formula & space group & theory & result \\
\hline
Ba$_{7}$Tl$_{3}$O$_{2}$ & #65 & r²SCAN & electronic density of states at the Fermi level N(E$_{F}$) 0.53 per eV per atom \\
RbTlCa2F6 & Fm-3m & r²SCAN & ΔE(VB1–VB2) 0.70 eV \\
PtRh$_{3}$Te$_{8}$ & #12 & r²SCAN+rVV10 & Te 5p orbital occupancy per atom 4.1; occupied Te 5p band center relative to the Fermi level -3.29 eV \\
LiCu$_{2}$Se$_{2}$ & #164 & r²SCAN & reflectance (λ = 450 nm) 15 %; reflectance (λ = 550 nm) 10 %; reflectance (λ = 633 nm) 9 %; reflectance (λ = 650 nm) 7 % \\
La$_{7}$In$_{3}$ & #71 & r²SCAN & La 5d orbital occupancy per atom 2.2; occupied La 5d band center relative to the Fermi level -1.15 eV; La 4f orbital occupancy per atom 0.1; occupied La 4f band center relative to the Fermi level -0.77 eV; In 5s orbital occupancy per atom 1.2; occupied In 5s band center relative to the Fermi level -5.21 eV \\
HfP2 & I4/mcm & r²SCAN & formation energy from the elements -1.02 eV atom⁻¹ \\
CaRh$_{6}$Si$_{3}$As & #187 & r²SCAN & L* 78; redness (a*) -2; CIELAB yellow-blue coordinate b* 6; C*$_{ab}$ 7 \\
NiRhPtZn & I-4m2 & r²SCAN & abs(m$_{spin}$) on Ni (SOC) 1.06 μ_B; abs(m$_{spin}$) on Rh (SOC) 0.55 μ_B; abs(m$_{spin}$) on Pt (SOC) 0.22 μ_B; net μ$_{spin}$ (SOC) 1.71 μB per formula unit \\